DFT results

At the DFT (r2SCAN) level, Yb(CO3)(OH) [P212121] shows an electron density of states mass of 23 m_e, an effective density of conduction states at 300 K of 2.8e+21 per cm³, a distance to the next conduction band of its spin of 0.00 eV, a hole mass of 12 m_e, a hole density of states mass of 10 m_e and an effective density of valence states at 300 K of 8.5e+20 per cm³.
At the r2SCAN+rVV10 level, triclinic C11H11NOS2 [#2] shows an electron density of states mass of 4.6 m_e, an effective density of conduction states at 300 K of 2.5e+20 per cm³, a distance to the next conduction band of 0.13 eV, a hole mass of 8.1 m_e, a hole density of states mass of 6.4 m_e and an effective density of valence states at 300 K of 4.1e+20 per cm³.